First-principles data

Formula; Space group; System; Theory; Remark; net magnetization [μ_B/atom]
monoclinic W-Co-Ni compound W₂CoNi; C2/m, No. 12; (0 1 0) face, t_film = 4.2 Å; DFT (PBEsol); doubtful; 0.12